First-principles data

We ran r2SCAN on r2SCAN+rVV10 geometries on an N atom (bonded to 2 C and Si, and to Ru of the surface) of intact adsorbed SiH3(NMe2) on 0.25 ML O(hcp)/Ru(0001)-(2×2) (surface coverage 0.99 nm⁻²) (remark: at best metastable, as a reacted form is lower) and found that its Q_Bader of N (ground state) is -1.42 e, its Bader charge on core-ionised N, counting the hole's positive charge is -1.29 e and its extra electrons in the adsorbate's Bader volumes with the core hole relative to the ground state (overestimate of charge transfer) is 0.39. When an In atom (bonded to 5 O at 2.06 to 2.38 Å; 2.5 Å from the defect's centre; 0.9 Å into the bixbyite In2O3 from the interface) at an O vacancy (charge +2; 1.2 Å into the amorphous Al2O3 from the interface) in a stack of amorphous-Al2O3/bixbyite-In2O3(001) stack is calculated with PBEsol ΔSCF on HSE06 geometries (remark: atoms' shifts narrowly missed their lab check; one small model of the interface), the core-level In 3d binding-energy shift (relative to the mean line inside the bixbyite In2O3 without the defect) is 1.06 eV, the initial-state part of the In 3d shift (relative to the mean line inside the bixbyite In2O3 without the defect) is 0.96 eV and the final-state (screening) part of the In 3d shift (relative to the mean line inside the bixbyite In2O3 without the defect) is 0.10 eV. We ran PBEsol on r2SCAN+rVV10 geometries on a shorted capacitor of tetragonal (P4mm) BaTiO3 (001) between Fe(001) electrodes (17 cation planes thick, ending in TiO2, bcc Fe strained to fit the film, abrupt single-domain model) (remark: the same calculation in r2SCAN+rVV10 missed its lab check; carriers spilled into the film in r2SCAN+rVV10, so barriers and fields reflect a pinned band edge, not the interface; includes any change in the interface's bonding) and found that its Δφ_Bn on switching P from pointing toward the electrode to pointing away from it is 0.28 eV. When Sn_2 cluster on the bare (0001) surface of θ-TaN with Ta as the outermost layer (most stable configuration found, no reaction with the surface) is calculated with RPBE (remark: the same calculation in r2SCAN+rVV10 missed its lab check; a cluster fell apart in this method), the binding energy per atom relative to isolated adatoms (positive = bound) is 0.14 eV, the E_detach (one atom to an isolated adatom) is 0.28 eV and the per-atom atomization energy of the supported cluster, to free atoms and the bare surface is 4.11 eV. We ran B2GP-PLYP-D3(BJ)//ωB97X-D3(BJ) on the gas-phase dissociative ionization e⁻ + Mn(EtCp) → Mn + EtCp⁺ + 2 e⁻ (remark: not checked against measurements; a ground state's spin is unsure) and found that its thermochemical threshold E_th(0 K) is 10.08 eV. When a Ga atom (bonded to 4 O; to 5 O without the defect; 2.93 Å from the defect) at interstitial H (charge +1; as a hydroxyl; nearest metals In at 2.5 Å, Ga at 2.7 Å, In at 2.7 Å, In at 2.9 Å and Ga at 2.9 Å) in amorphous InGaZnO_x (In/Ga/Zn molar ratio 2/1/2) is calculated with r2SCAN (remark: such values missed their lab check; a learned potential made the glass), the ⁷¹Ga quadrupolar coupling constant C_Q is -22.8 MHz and the EFG asymmetry parameter η is 0.61. When interstitial hydrogen diffusion in ZrB2 (space group P6/mmm, no. 191) (tunneling neglected, along the fastest diffusion direction, which lies in the (001) plane) is calculated with RPBE + harmonic transition-state theory on rescaled r2SCAN geometries and vibrations (remark: not checked against measurements), the log10 of the diffusion coefficient in m²/s at 100 °C is -12.8, the log10 of the diffusion coefficient in m²/s at 400 °C is -10.0, the log10 of the diffusion coefficient in m²/s at 800 °C is -8.7, the effective activation energy of diffusivity, −k_B d(ln D)/d(1/T), at 400 °C is 0.47 eV and the log10 of the diffusion pre-exponential factor D_0 (m²/s) at 400 °C is -6.5. We ran PBEsol on r2SCAN geometries on an extra Na atom in amorphous CaMgSi2O6 (charge 0, mean over cells) (remark: not checked against measurements; a learned potential made the glass; charge or spin leaves the guest in some cells) and found that its energy barrier to migrate 10 Å from the most stable site is 2.02 eV. We ran HISS on substitutional silver on the hafnium site (Ag_{Hf}) in monoclinic HfO2 (total magnetization (μB): 0 for q = -1, 1 for q = -2) (remark: such barriers missed their lab check, and real ones can be far lower) and found that its height of the crossing point above the initial-state minimum in the configuration coordinate diagram, electron capture at q = -1 is 1.56 eV and its E_b (Marcus), electron capture, q = -1 is 1.37 eV. When the reaction Hf(MeCp)2Me(OMe) → Hf(MeCp)2Me* + OMe* (Hf(MeCp)2Me(OMe) = methoxo(methyl)bis(methylcyclopentadienyl)hafnium) on bare TiN(100) (1.16 nm² cell) is calculated with r2SCAN+rVV10 (remark: not checked against measurements), the reaction energy with the products still adsorbed and the surface annealed, referenced to the separated reactants is -1.31 eV. We ran HSE06 on r2SCAN geometries on an O atom (bonded to 1 In, 1 Ga and 2 Zn; 3.56 Å from the defect) at an O vacancy (charge 0; the missing O was bonded to 1 In, 1 Ga and 2 Zn; nearest metals Ga at 1.8 Å, In at 2.3 Å, Zn at 2.5 Å, Zn at 2.5 Å and Zn at 3.2 Å) in amorphous InGaZnO4 (remark: such values missed their lab check; a learned potential made the glass) and found that its ¹⁷O quadrupole coupling constant (C_Q) is -2.35 MHz. When substitutional titanium on the silicon site (Ti_{Si}) in β-Si3N4 is calculated with r2SCAN (remark: this charge state isn't settled), the shortest Ti–N separation, defect charge +1 is 1.87 Å, the off-center displacement of Ti (charge state +1) is 0.09 Å, the shortest Ti–N separation, defect charge -2 is 1.91 Å and the off-center displacement of Ti (charge state -2) is 0.34 Å. When an O atom (bonded to 3 Ga; 3.47 Å from the defect) at an O vacancy (charge +2; the missing O was bonded to 3 Ga; nearest metals Ga at 1.7 Å, Ga at 2.1 Å, Ga at 2.2 Å, Ga at 2.4 Å and Ga at 3.2 Å) in amorphous In-Ga oxide (In:Ga = 1:5) is calculated with r2SCAN (remark: not checked against measurements; a learned potential made the glass; without the cell's charged background, about 0.2 eV higher per unit of positive charge; with the core hole its sign may differ), the initial-state ΔBE(O 1s) vs. the O mean in the defect-free film is -0.06 eV and the initial-state O 1s core-level binding energy shift relative to the same atom in the defect-free structure is -0.15 eV. We ran transition-state theory on optB88-vdW//r2SCAN+rVV10 on the reaction C2H2N3* + H2 → triazole + H* at a full inhibitor layer of 1,2,4-triazole (bound by triazole + OH* → C2H2N3* + H2O; 2.7 per nm²) on amorphous Al2O3 surface bearing 7.2 OH groups per nm² (1.11 nm² supercell, gas pressure 10 Pa) (remark: r2SCAN+rVV10 missed its lab check on layers' densities and losses; one patch of a glass that a learned potential made; the slab has a lower form) and found that its Arrhenius parameter E_a for the rate constant from the adsorbed state at 250 °C is 2.65 eV, its lg(k/s⁻¹) for the reaction starting from the adsorbed state, 250 °C is -13.7, its log10 of the reverse rate constant in s⁻¹ at 250 °C is 6.8, its E_A (Arrhenius) for volatile product desorption at 250 °C is 0.81 eV, its base-10 logarithm of the product desorption rate constant in s⁻¹ at 250 °C is 10.4 and its log10 of the reaction probability at 250 °C is -28.1. We ran one-shot HSE06 on r2SCAN+rVV10 orbitals and geometries on a vacuum-separated ZrO2 (100) slab containing 6 cation layers and constructed from the monoclinic structure (space group P21/c) (3 H2O adsorbed on each surface per 28 Å² cell) (remark: not checked against measurements; some molecules are loosely bound and turn easily; sensitive to the arrangement of H; the k-mesh can miss a band edge) and found that its ionisation potential averaged over the two faces is 7.29 eV, its mean of the top- and bottom-surface EAs is 1.80 eV and its calculated bandgap energy (counting any surface states) is 5.49 eV. When the gas-phase reaction Nb(NtBu)(OEt)3 → Nb(NtBu)(OEt)2 + OEt is calculated with PBE0-D3(BJ) (remark: not checked against measurements), the reaction enthalpy for bond cleavage at 298 K is 426.8 kJ/mol and the reaction entropy change at 298 K, 1 bar is 204 J/(mol K).